DFT results

Formula	Space group	Theory	Calculated minimum direct energy gap [eV]	Calculated Eg^SOC [eV]
C10H10Cl4N4Zn	C2/c	HSE06	4.69	4.69